Calculated properties

At the r2SCAN meta-GGA level, TcCoSi4 (space group I4/mcm) shows a volume of 13.1 Å³/atom. According to Meep, on PBEsol, La$_2$CaC (space group P$\bar{3}$m1, #164) (gap: HSE06) has a mask's difference in best focus between two pitches of 14.9 nm and a contrast of the mask's dense lines of 94.6 %. At the r2SCAN meta-GGA level, Mg$_6$N$_3$I$_2$Br (space group P$\bar{3}$m1, #164) shows a volume of 16.8 Å³/atom. According to r2SCAN meta-GGA, Sc4ZrN4 (space group I4/m) has a phonon-limited resistivity at 300 K along the best direction in r2SCAN of 23.52 μΩ cm. According to r2SCAN meta-GGA, Al5As3S3 (space group Pmm2) has a density of 3.01 g/cm³, an energy above competing phases of 25 meV/atom and a cohesive energy of 4.10 eV/atom. According to r2SCAN meta-GGA, Ge$_5$Te$_6$ (space group C2/c, #15) has a shear modulus of 15 GPa and a Young's modulus of 36 GPa. At the r2SCAN meta-GGA level, wolframite-type TaGaO$_4$ (temperature: 300) shows a lattice thermal conductivity in its best direction at 300 K by the Boltzmann equation in r2SCAN of 11.83 W/(m K), a mean lattice thermal conductivity with one isotope of each element at 300 K by the Boltzmann equation in r2SCAN of 9.59 W/(m K), a share of the heat-carrying phonons' scattering that is by four-phonon collisions at 300 K by the Boltzmann equation in r2SCAN of 3.5 %, a free path beyond which half of the heat is carried at 300 K by the Boltzmann equation in r2SCAN of 40.3 nm, a lattice thermal conductivity along a at 300 K by the Boltzmann equation in r2SCAN of 10.15 W/(m K) and a lattice thermal conductivity along b at 300 K by the Boltzmann equation in r2SCAN of 6.82 W/(m K). At the r2SCAN meta-GGA level, Li4Bi2O5 (space group P-1) shows a volume of 12.9 Å³/atom. At the r2SCAN meta-GGA level, perovskite CrMn$_2$SbO$_6$ (001) shows a surface energy of 1.35 J/m2. According to r2SCAN meta-GGA, Pr2IrZn (space group P21/m) has a volume of 24.8 Å³/atom. According to HSE06 with spin-orbit coupling, SnHg$_2$SiAs$_4$ (space group I$\bar{4}$, #82) has a separation of the Weyl points nearest the Fermi level by HSE06 of 0.00 Å⁻¹ and a log10 of the conduction electrons per cm³ at 300 K by HSE06 of 17.6. At the Slack's formula on r2SCAN+U's elastic constants level, Cu3VO6 (space group Cmc21) shows a lattice thermal conductivity at 300 K by Slack's formula of 2.16 W/(m K).